DFT results

crystal	space group	system	method	net moment [μB per atom]
CaPuO$_{4}$	R$\bar{3}$m, no. 166	(11$\bar{2}$0) face, 3.8 Å film	r²SCAN	0.33